Calculated properties

## hexagonal Hf6Ga2Al in P-62m, no. 189
r2SCAN results
V_zz at the Ga nucleus: 6.52 ×10²¹ V/m²
Ga-site field-gradient asymmetry parameter: 0.00
absolute value of eQV_zz/h at the gallium nucleus: 27.0 MHz
highest pure quadrupole resonance frequency of gallium: 13.5 MHz
V_zz at the Al nucleus: 0.35 ×10²¹ V/m²
Al-site field-gradient asymmetry parameter: 0.00

## tetragonal Pd5SnSe2 in I4/mmm, no. 139
r²SCAN+rVV10 results
remark: metallic, and in good metals electrons carry most of the heat
κ_e at 300 K (Wiedemann–Franz, r2SCAN): 16 W/m-K
bulk-to-shear modulus ratio: 1.75
speed of longitudinal sound waves: 3.43 km s⁻¹
shear-wave speed c_s: 1.95 km s⁻¹
average sound velocity: 2.17 km s⁻¹
Debye temperature: 246 K
lower limit of lattice thermal conductivity: 0.59 W/m-K

## tetragonal Cu2CoCl4 in I-42m, no. 121
HSE06 results
theoretical VBM–CBM gap: 3.04 eV

## TaNb6Pt in Amm2
r2SCAN results
spectral width of the indefinite-permittivity range: 0.00 eV
avg. Im ε_inter for λ from 800 to 2500 nm: 81